1. NaCl(0001) surface in P6₃/mmc: r2SCAN meta-GGA surface energy σ 0.2 J/m^2 [expt.: NaCl (phase not stated): surface energy 0.3 J/m² (77 K, in liquid nitrogen)]
2. TiMo3N4 in Pm-3m: r2SCAN meta-GGA bulk modulus B 280 GPa
3. Os₂Ge₃ in P4̄c2: QSGW with the vertex vertex-corrected QSGW band gap 0.81 eV, lowest direct QP bandgap (QSGW incl. vertex correction) 0.81 eV
4. Hf₃GeO₈ in I4̄2m: r2SCAN+rVV10 enthalpy of formation -3.4 eV per atom